Simulation summary

| crystal | space group | functional | τe at 2 eV (G₀W₀) [fs] | inelastic mean free path of electrons at 2 eV from one-shot GW [nm] | inelastic mean free path of electrons at 5 eV from one-shot GW [nm] |
|---|---|---|---|---|---|
| trigonal Li3ScAs2 | #164 | G0W0@r²SCAN | 20.4 | 3.9 | 1.5 |